DFT results

optB88-vdW//r2SCAN+rVV10 run on pristine (100) surface of TiN, reaction [C4H9S]* + InMe3 → Me* + [C4H9S]InMe2 (InMe3 = trimethylindium) at a full inhibitor layer of butanethiol (bound by BuSH → C4H9S* + ½ H2; 5.6 per nm²), 1.78 nm² cell (remark: not checked against measurements; other bonds change too; the reference layer relaxed to a lower form) finished: reaction energy (from the separated reactants to the separated products) = 1.25 eV
transition-state theory on optB88-vdW//r2SCAN+rVV10 run on clean Mo(110), reaction MoO2Cl2 → MoO2Cl* + Cl* at a full inhibitor layer of tris(dimethylamino)(methyl)silane (bound by SiMe(NMe2)3 → SiC5H15N2* + C2H6N*; 1.3 per nm²), less one molecule per cell,, 1.54 nm² cell, gas at 10 Pa (remark: not checked against measurements; an upper limit; with estimated vibrations) finished: log10 of the reaction probability per collision (400 °C) = 0.0
r2SCAN+rVV10 run on clean W(110), inhibitor layer of (tert-butyl)(dimethylamino)dimethylsilane (bound by SiMe2(tBu)(NMe2) → SiC8H20N* + ½ H2), 1.48 nm² cell, 0.7 molecules per nm² (remark: its electronic state is in doubt) finished: mean length of the Si-W bonds to the surface = 3.16 Å, mean length of the C-W bonds to the surface = 2.36 Å, mean length of the N-W bonds to the surface = 2.40 Å, mean Bader charge of a molecule's largest adsorbed fragment = -0.61 e, change in the cell's dipole moment from the uninhibited surface (positive if its positive end points outward) = 0.96 e Å
transition-state theory on HSE06-D3(BJ)//r2SCAN+rVV10 run on Si0.5Ge0.5(100)-(2×1), with one H on each dimer atom, reaction Ge-H* + MoCl5 → Ge-MoCl4* + HCl, 1.22 nm² cell, gas at 10 Pa (remark: r2SCAN+rVV10 missed its lab check on sticking probabilities; one random arrangement of the alloy) finished: Arrhenius activation energy of the reaction from the adsorbed state (250 °C) = 0.45 eV, log10 of the rate constant of the reaction from the adsorbed state in s⁻¹ (250 °C) = 8.1, log10 of the reverse rate constant in s⁻¹ (250 °C) = 7.1, log10 of the reaction probability per collision (250 °C) = -0.1
transition-state theory on r2SCAN+rVV10 run on amorphous WO₃ surface bearing 4.1 OH groups per square nanometer, a model of the native oxide on W metal, reaction C4H10O3P* + H* → BuPO3H2 at a full inhibitor layer of butylphosphonic acid (bound by BuPO3H2 + OH* → PC4H10O3* + H2O; 1.4 per nm²), 1.46 nm² cell (remark: this method missed its lab check on layers' densities and losses; one patch of a glass that a learned potential made; the reference surface relaxed to a lower form) finished: log10 of the net rate per site in s⁻¹, ignoring competing reactions (150 °C) = -8.9, log10 of the net rate per site in s⁻¹, ignoring competing reactions (250 °C) = -3.2, log10 of the net rate per site in s⁻¹, ignoring competing reactions (350 °C) = 0.7, log10 of the net rate per site in s⁻¹, ignoring competing reactions (450 °C) = 3.4
HSE06-D3(BJ)//r2SCAN+rVV10 run on a-HfO₂ (6.7 OH/nm²), reaction O-H* + HfCl4 → O-HfCl3* + HCl at a full inhibitor layer of butyltrihydroxysilane (bound by Si(nBu)(OH)3 + OH* → SiC4H11O3* + H2O; 4.2 per nm²), 1.19 nm² cell (remark: not checked against measurements; one patch of a glass that a learned potential made; other bonds change too; the reference layer relaxed to a lower form) finished: reaction energy (from the separated reactants to the separated products) = 0.03 eV
transition-state theory on rev-vdW-DF2//r2SCAN+rVV10 (no better than guessing on published processes) run on bare NiAl(110) versus amorphous SiO2 with 4.1 OH per nm², initial uptake of (cyclopentadienyl)tris(dimethylamido)hafnium with no inhibitor, precursor at 10 Pa (remark: this method missed its lab check on sticking probabilities; first steps on ideal surfaces, not a film's selectivity; one patch of a glass that a learned potential made; the limits are for a further step that takes 1 s or no time; the slab has a lower form; this approach missed its lab check on selectivity; uptake on NiAl(110) may be too high) finished: lower limit of log10 of the uptake rate on NiAl(110) over that on SiO2 (150 °C) = -7.8, lower limit of log10 of the uptake rate on NiAl(110) over that on SiO2 (250 °C) = -7.8, lower limit of log10 of the uptake rate on NiAl(110) over that on SiO2 (350 °C) = -7.8, upper limit of log10 of the uptake rate on NiAl(110) over that on SiO2 (150 °C) = -3.3, upper limit of log10 of the uptake rate on NiAl(110) over that on SiO2 (250 °C) = -4.6, upper limit of log10 of the uptake rate on NiAl(110) over that on SiO2 (350 °C) = -5.3
transition-state theory on r2SCAN+rVV10 (no better than guessing on published processes) run on bare Cu(100) vs. a-SiO₂ (4.1 OH/nm²), initial uptake of tricarbonyl(trimethylenemethane)ruthenium with no inhibitor, precursor at 10 Pa (remark: this method missed its lab check on sticking probabilities; first steps on ideal surfaces, not a film's selectivity; one patch of a glass that a learned potential made; the limits are for a further step that takes 1 s or no time; the reference surface relaxed to a lower form; the slab has a lower form; this approach missed its lab check on selectivity; uptake on Cu(100) may be too high) finished: lower limit of log10 of the uptake rate on Cu(100) over that on SiO2 (250 °C) = 7.3, lower limit of log10 of the uptake rate on Cu(100) over that on SiO2 (350 °C) = 6.8, upper limit of log10 of the uptake rate on Cu(100) over that on SiO2 (250 °C) = 8.8, upper limit of log10 of the uptake rate on Cu(100) over that on SiO2 (350 °C) = 10.1